Calculated properties

TASK gives V_O near the interfaces of a HfO2/SiO2 bilayer on Si(110) (1.9 Å past interface 1, in the a-SiO2 film covering the top (110) face of Si, site's bonded neighbours: 2 Si) (remark: one site in one model; shallow levels aren't counted) a thermodynamically stable charge state across the entire band gap of Si of 0.00 e.
HSE06 predicts that the point defect H_i in α-beryllium oxide (spin state with total moment 0 μB for defect charge +1 and 1 μB for defect charge 0, metastable form of the defect at charge 0) (remark: one charge is never the lowest (negative U)) has a configuration-coordinate difference ΔQ between the q = +1 and q = 0 equilibrium geometries of 2.01 amu^½ Å and a largest atom displacement on changing charge state, +1/0 of 0.40 Å.
HSE06 gives In migration by the interstitial mechanism in theta-Al2O3 [C2/m] (path: the lowest for long-range travel along one line, charge +1) (remark: a rival form or path lies close; not checked against measurements) a lowest principal component of the activation elastic dipole tensor, transition state minus the orientation average of the ground state (positive if the crystal expands) of -29.8 eV, a middle principal value of the elastic dipole difference between the transition state and the orientational average of the ground state, positive for expansion of -6.2 eV and a largest eigenvalue of ΔPij = Pij(saddle) − ⟨Pij(ground state)⟩ averaged over orientations (positive for lattice expansion) of 12.6 eV.
r²SCAN gives the point defect Fe_Zr in HZO (HfZrO4) [P-1] (alloy with an ordered atomic arrangement) (remark: this charge state isn't settled) a Q_Bader(Fe), q = +3 of 1.91 e, a Q_Bader(Fe), q = +1 of 1.97 e, a Q_Bader(Fe), q = 0 of 1.92 e, a Q_Bader(Fe), q = -1 of 1.87 e and a Q_Bader(Fe), q = -2 of 1.48 e.
ωB97M-V//ωB97X-D3(BJ) predicts that the gas-phase dissociative ionization e⁻ + V(SiMe3)Cl3 → V(SiMe3)Cl2⁺ (rearranged) + Cl + 2 e⁻ (remark: not checked against measurements) has a thermochemical threshold Eth(0 K) of 9.78 eV.
RPBE//rev-vdW-DF2 gives SiH2Cl2(ads) → SiHCl2(ads) + H(ads) on Si-terminated IrSi(011), axes b < a < c, at an F precoverage of 5.1 nm⁻² (simulation cell of 1.57 nm² in the surface plane) (remark: any barrier to entering the layer is left out) a transition-state energy relative to the gas-phase reactant of 0.47 eV.
PBEsol ΔSCF on r2SCAN+rVV10 geometries predicts that a C atom (in C5H7O2; bonded to H and 2 C) of reacted acetylacetone (enol) (split into C5H7O2 (on Zn) and H (on O)) on wurtzite ZnO(10-10) hydroxylated to 3.0 terminal and 3.0 bridging OH plus 3.0 adsorbed H2O per nm² (surface coverage 0.75 nm⁻²) (remark: other products may be lower) has a C 1s core ionization energy (relative to the vacuum level of the surface with no adsorbate, calibrated using one experimental peak) of 288.91 eV.
DD-PBE0 on HSE06 geometries gives Mg on Si's site next to Mg on Si's site in α-quartz SiO2 [P3221] (charge -1, spin 1/2, about C1 symmetry, nucleus: Si with 4 O at 1.60 to 1.61 Å, 6.6 Å from the atom with the most spin) a Voronoi atomic spin population ρ of 0.000 electrons.
PBEsol on HSE06 geometries predicts that the point defect Ni_Si in zinc-blende SiGe (an ordered alloy, charge +1, spin 1/2, about C3v symmetry, nucleus: Si with 4 Ge at 2.40 Å, 7.86 Å from the atom with the most spin, mean of 3 alike) (remark: sensitive to the k-mesh) has a Voronoi atomic spin population ρ of 0.008 electrons.
LC-ωPBE-D3(BJ)/SMD//B3LYP-D4 predicts that the aqueous cleavage of the Ge-O bond of Ge(OH)3-OSiH3 (a cluster model of SiGe's oxide) by H3PO4 (2 further explicit waters, etchant at 1 mol/L, an alternative to the lowest path found, associative path) (remark: this method missed its lab check) has a ΔG‡ at 25 °C (maximum rise in G from the reactants or any prior minimum) of 45.4 kJ/mol.
rev-vdW-DF2 predicts that the reaction Ni(tmeda)Cl* → NiCl* + tmeda* on Ni(111) (tmeda: tetramethylethylenediamine) (remark: this method puts whole depositions too far uphill) has a reaction energy with each species adsorbed separately of 0.78 eV.
PBEsol on r2SCAN geometries predicts that one impact of a neutral 25 eV Ar atom on fluorinated monoclinic HfO2(-111) surface with 18.3 F atoms per nm² (incident at 75° from the normal, on a line that passes 0.66 Å from F 1.8 Å above the top and 1.29 Å from F 1.0 Å above the top, slab at 0 K, at the moment of the greatest force on the projectile) (remark: not checked against measurements; one trajectory, not a mean) has a potential energy relative to the slab at rest and the projectile at infinity of 4.93 eV.
r2SCAN+rVV10//rev-vdW-DF2 gives CH3OH(ad) on a Ru(10-15) slab preloaded with 1.8 acac ligands per nm² (1.69 nm² cell, acac: acetylacetonate) (remark: the same calculation in rev-vdW-DF2 missed its lab check on clean surfaces) an adsorption energy, with more negative values meaning stronger binding of -1.70 eV.
r²SCAN gives vacancy-mediated Mn diffusion in tetragonal Ti2CN [I41/amd] (ordered compound, not a random alloy, X_Ti–V_Ti pair (X = migrating atom)) (remark: not checked against measurements; activation energies built on it missed their lab check) an Em (3D) of 4.11 eV and an E_saddle,max (solute hops) − E_min (solute–vacancy pair) of 2.74 eV.
PBEsol predicts that cubic AlMo3 [Pm-3n] (Cr3Si-type, (011)[100] shear, other stress components relaxed) (remark: not checked against measurements) has an engineering shear strain at peak shear stress of 31.5 %.
r2SCAN+rVV10 predicts that HCOOH adsorbed on a bare GaAs(110) slab (molecular adsorption, coverage 0.74 nm⁻²) has a Bader net charge on the adsorbed molecule or its fragments of -0.04 e and an adsorption-induced vacuum level shift of -0.43 eV.
ωB97M-V//ωB97X-D3(BJ) gives the gas-phase reaction Ir(Me-amd)(CO)2 + H → Ir(CH3NC(CH2)NCH3)(CO)2 + H2 (Me-amd: N,N'-dimethylacetamidinate) (remark: this method missed its lab check on transition metals' reaction enthalpies) a reaction enthalpy ΔHr (298 K) of -28.3 kJ/mol, a reaction Gibbs energy ΔrG at 100 °C and 1 bar of -33.8 kJ/mol, a reaction Gibbs energy ΔrG at 200 °C and 1 bar of -35.9 kJ/mol, a reaction Gibbs energy ΔrG at 300 °C and 1 bar of -38.3 kJ/mol and a reaction Gibbs energy ΔrG at 400 °C and 1 bar of -40.8 kJ/mol.
r2SCAN+rVV10 predicts that lutetium-doped tetragonal HfO2 (space group P42/nmc) with Lu on 6.25% of its cation sites and compensating vacancies on 1.56% of its O sites (polar-phase (001) in-plane lattice, ε∥ = -2%, this phase in its lowest-energy epitaxial orientation, single quasirandom Hf30Lu2O63 supercell) has an effective coordination number (ECN) of Lu of 7.7, a mean Lu bond length of 2.267 Å, an effective coordination number (ECN) of Hf of 6.8, a mean Hf bond length of 2.133 Å, an effective coordination number (ECN) of O of 3.5 and a mean O bond length of 2.140 Å.
HSE06 on r2SCAN geometries predicts that a Zn atom (bonded to 4 O; 2.42 Å from the defect) at interstitial H (charge +1; as a hydroxyl; nearest metals Zn at 2.4 Å, Ga at 2.5 Å, Ga at 2.8 Å, Ga at 2.8 Å and Ga at 2.9 Å) in amorphous Ga-Zn mixed oxide with a molar Ga-to-Zn ratio of 2:1 (remark: such values missed their lab check; a learned potential made the glass; includes a lasting rearrangement of the glass) has a QCC C_Q for Zn-67 of -26.5 MHz.
HSE06 on r2SCAN geometries gives an O atom (bonded to 2 In and 2 Ga; 3.67 Å from the defect) at an O vacancy (charge 0; the missing O was bonded to 2 In and 2 Ga; nearest metals Ga at 1.3 Å, In at 1.9 Å, In at 2.2 Å, Ga at 2.6 Å and Ga at 3.6 Å) in amorphous In-Ga oxide (In:Ga = 1:1) (remark: such values missed their lab check; a learned potential made the glass) a ¹⁷O QCC (C_Q) of -2.42 MHz.
harmonic transition-state theory on optB88-vdW//rev-vdW-DF2 predicts that the reaction CH3C(O)CHCCH2* → CH3C(O)CHCCH* + H* on Sc/Si-terminated ScSi(010) (axes c < a < b) (remark: the same calculation in rev-vdW-DF2 missed its lab check on barriers) has a log10 of the forward rate constant in s⁻¹ at 200 °C of 4.7, a log10 of the forward rate constant in s⁻¹ at 300 °C of 6.2, a log10 of the forward rate constant in s⁻¹ at 400 °C of 7.2, a log10 of the backward rate constant in site⁻¹ s⁻¹ at 300 °C and unit coverages of 5.0 and a log10 of the reaction probability per gas-surface collision at 300 °C of 0.0.
r2SCAN with HSE06 band edges predicts that the point defect Pd_Ga in 3C-gallium phosphide (remark: a further charge may be stable) has a maximum stable charge state of 0.00 e.
LAK ΔSCF on r2SCAN geometries gives an In atom (with a share of the trapped electrons; neighbours O at 2.12, 2.13, 2.15 and 2.36 Å; nearest metal In at 2.90 Å; 1.72 Å from the defect) at an O vacancy holding one H (charge -1; as H on metal; the missing O was bonded to 4 In; nearest metals In at 1.7 Å, In at 1.8 Å, In at 2.2 Å, In at 2.4 Å and Zn at 3.2 Å) in amorphous mixed oxide of indium, gallium and zinc in the atomic proportions 5:1:3 (remark: not checked against measurements; a learned potential made the glass; it may ionize in a larger cell; metals trap two of the electrons, and in HSE06 such forms are almost never as stable as charge +1; without the cell's charged background, about 0.2 eV higher per unit of positive charge) a ΔEB(In 3d) with respect to the pristine-film In average of -0.36 eV.
LDA predicts that a boron phosphide layer on WSSe (Se bottom, W middle, S top) in AbA Ac stacking (stacking listed bottom to top, anions in uppercase, layers strained to a common in-plane lattice constant) (remark: not checked against measurements) has an energy relative to AbA Ba stacking of 24.99 meV per unit cell, a van der Waals gap (distance between facing atomic planes) of 3.634 Å and an out-of-plane potential difference (top minus bottom, in vacuum) of -593.9 mV.